Calculated properties

[HSE06 + spin-orbit coupling] Sr6CuC2N7 in P21/c, conduction-band electrons: thermoelectric power at 900 K and a carrier density of 1e+18 cm⁻³ = -680 μV K⁻¹, thermoelectric power at 900 K and a carrier density of 1e+19 cm⁻³ = -482 μV K⁻¹, thermoelectric power at 900 K and a carrier density of 1e+20 cm⁻³ = -288 μV K⁻¹, thermoelectric power at 900 K and a carrier density of 1e+21 cm⁻³ = -117 μV K⁻¹
[r2SCAN + spin-orbit coupling] Ta6Ca4O19 in I23, p-type carriers: thermoelectric power at 900 K and a carrier density of 1e+18 cm⁻³ = 834 μV K⁻¹, thermoelectric power at 900 K and a carrier density of 1e+19 cm⁻³ = 636 μV K⁻¹, thermoelectric power at 900 K and a carrier density of 1e+20 cm⁻³ = 438 μV K⁻¹, thermoelectric power at 900 K and a carrier density of 1e+21 cm⁻³ = 242 μV K⁻¹
[r2SCAN + spin-orbit coupling] Tm2CdGe2 in P4/mbm, electrons (remark: The undoped crystal's own electrons and holes change the coefficient by 10 μV/K or more up to 10²¹ per cm³ at 300 K, up to 10²¹ at 600 K and up to 10²¹ at 900 K, and the second set's often at heavier doping and lower temperature too. Those values, of which some even have their sign reversed, hang on the overlap, and on giving electrons and holes the same relaxation time. r2SCAN can close a real gap. In the DFT code and without spin-orbit coupling, HSE06 gives these bands no gap): thermoelectric power at 900 K and a carrier density of 1e+18 cm⁻³ = 7 μV K⁻¹, thermoelectric power at 900 K and a carrier density of 1e+19 cm⁻³ = 7 μV K⁻¹, thermoelectric power at 900 K and a carrier density of 1e+20 cm⁻³ = 7 μV K⁻¹, thermoelectric power at 900 K and a carrier density of 1e+21 cm⁻³ = 8 μV K⁻¹
[r2SCAN + spin-orbit coupling] ZrTi2Ni4As4 in Pm, holes (remark: The undoped crystal's own electrons and holes change the coefficient by 10 μV/K or more up to 10²¹ per cm³ at 300 K, up to 10²¹ at 600 K and up to 10²¹ at 900 K, and the second set's often at heavier doping and lower temperature too. Those values, of which some even have their sign reversed, hang on the overlap, and on giving electrons and holes the same relaxation time. r2SCAN can close a real gap. HSE06 gives these bands no gap): thermoelectric power at 900 K and a carrier density of 1e+18 cm⁻³ = -2 μV K⁻¹, thermoelectric power at 900 K and a carrier density of 1e+19 cm⁻³ = -2 μV K⁻¹, thermoelectric power at 900 K and a carrier density of 1e+20 cm⁻³ = 0 μV K⁻¹, thermoelectric power at 900 K and a carrier density of 1e+21 cm⁻³ = 15 μV K⁻¹
[HSE06 + spin-orbit coupling] barium iodate in C2/c, conduction-band electrons: thermoelectric power at 900 K and a carrier density of 1e+18 cm⁻³ = -721 μV K⁻¹, thermoelectric power at 900 K and a carrier density of 1e+19 cm⁻³ = -522 μV K⁻¹, thermoelectric power at 900 K and a carrier density of 1e+20 cm⁻³ = -324 μV K⁻¹, thermoelectric power at 900 K and a carrier density of 1e+21 cm⁻³ = -129 μV K⁻¹
[HSE06 + spin-orbit coupling] thorium(IV) phosphide in I-43d, conduction-band electrons: thermoelectric power at 900 K and a carrier density of 1e+18 cm⁻³ = -140 μV K⁻¹, thermoelectric power at 900 K and a carrier density of 1e+19 cm⁻³ = -275 μV K⁻¹, thermoelectric power at 900 K and a carrier density of 1e+20 cm⁻³ = -170 μV K⁻¹, thermoelectric power at 900 K and a carrier density of 1e+21 cm⁻³ = -81 μV K⁻¹
[r2SCAN + spin-orbit coupling] ZnLaCsTe3 in Cmcm, conduction-band electrons: thermoelectric power at 900 K and a carrier density of 1e+18 cm⁻³ = -636 μV K⁻¹, thermoelectric power at 900 K and a carrier density of 1e+19 cm⁻³ = -438 μV K⁻¹, thermoelectric power at 900 K and a carrier density of 1e+20 cm⁻³ = -243 μV K⁻¹, thermoelectric power at 900 K and a carrier density of 1e+21 cm⁻³ = -90 μV K⁻¹
[HSE06 + spin-orbit coupling] ThRhSb in F-43m, holes: thermoelectric power at 900 K and a carrier density of 1e+18 cm⁻³ = 680 μV K⁻¹, thermoelectric power at 900 K and a carrier density of 1e+19 cm⁻³ = 519 μV K⁻¹, thermoelectric power at 900 K and a carrier density of 1e+20 cm⁻³ = 332 μV K⁻¹, thermoelectric power at 900 K and a carrier density of 1e+21 cm⁻³ = 181 μV K⁻¹